DFT results

We ran r2SCAN on a (100)-oriented Sc$_{3}$AlTa$_{4}$O$_{16}$ surface [P-1, triclinic] and found that its γ$_{surf}$ is 1.13 J m⁻².